Simulation summary

We ran ωB97M-V//r2SCAN+rVV10 on tetrakis(dimethylamido)hafnium adsorbed on a full inhibitor layer of trimethoxy(propyl)silane (bound by Si(nPr)(OMe)3 + H* → SiC5H13O2* + CH4O; 2.8 per nm²), less one molecule per cell, on amorphous SiO2 surface bearing 4.1 OH groups per nm² (cell footprint 1.45 nm²) (remark: not checked against measurements; one patch of a glass that a learned potential made; the slab has a lower form) and found that its molecular adsorption energy (negative if bound) is -0.98 eV.